DFT results

Li2Ag3Au3 (space group P-3m1), m/n superlattice, m = 2, n = 2 / RPBE / average DOS within approximately ±0.4 eV of the Fermi level 0.245 states/eV per atom
AgLi2Bi (space group Fm-3m) / GGA-PBEsol (remark: doubtful: the cell's symmetry or starting geometry may have kept it from a lower structure) / average DOS within approximately ±0.4 eV of the Fermi level 0.268 states/eV per atom
SrCaScReO6 (space group F-43m), 1 + 1 superlattice / r²SCAN / average DOS within approximately ±0.4 eV of the Fermi level 0.246 states/eV per atom
CuNiInSb (space group P2_1), m/n superlattice, m = 2, n = 2 / r²SCAN / average DOS within approximately ±0.4 eV of the Fermi level 0.373 states/eV per atom
LiAg3 (space group I4/mmm) / r²SCAN / average DOS within approximately ±0.4 eV of the Fermi level 0.273 states/eV per atom
In2Al2P2BiSb (space group Pc), 2 + 2 superlattice / GGA-PBE / average DOS within approximately ±0.4 eV of the Fermi level 0.200 states/eV per atom
PtNiCu (space group P3m1) / GGA-PBEsol (remark: doubtful) / average DOS within approximately ±0.4 eV of the Fermi level 1.050 states/eV per atom / spin polarization ratio near the Fermi energy -43.85 %
Pd2GeSi (space group Pmn21) / SCAN / average DOS within approximately ±0.4 eV of the Fermi level 0.264 states/eV per atom
TaWCN (space group P3m1), 1 + 1 superlattice / SCAN / average DOS within approximately ±0.4 eV of the Fermi level 0.233 states/eV per atom
PtAu (space group Cmme), m/n superlattice, m = 4, n = 4 / GGA-PBEsol / average DOS within approximately ±0.4 eV of the Fermi level 0.710 states/eV per atom
Ru2Cu (space group P-3m1) / GGA-PBEsol / average DOS within approximately ±0.4 eV of the Fermi level 1.028 states/eV per atom
bcc Fe (space group Im-3m) / WC / average DOS within approximately ±0.4 eV of the Fermi level 0.908 states/eV per atom / spin polarization ratio near the Fermi energy 36.26 % / highest spin moment of any atom 2.188 Bohr magnetons; vs experiment: ordered moment = 2.22 μB (bcc, for Fe, polarised neutron diffraction)
Pb2GeSi (space group P-4m2) / LDA (VWN) / average DOS within approximately ±0.4 eV of the Fermi level 0.153 states/eV per atom
Co3Ni3N2 (space group P312), m/n superlattice, m = 2, n = 2 / GGA-PBE / average DOS within approximately ±0.4 eV of the Fermi level 0.969 states/eV per atom / spin polarization ratio near the Fermi energy -30.78 % / highest spin moment of any atom 0.859 Bohr magnetons
MnAs (space group P6_3/mmc) / r²SCAN / average DOS within approximately ±0.4 eV of the Fermi level 0.474 states/eV per atom / spin polarization ratio near the Fermi energy -7.03 % / highest spin moment of any atom 3.142 Bohr magnetons; vs experiment: ordered moment = 3.4 μB (NiAs type, for Mn)
TaAlAg2 (space group Pccm), m/n superlattice, m = 2, n = 2 / RPBE / average DOS within approximately ±0.4 eV of the Fermi level 0.504 states/eV per atom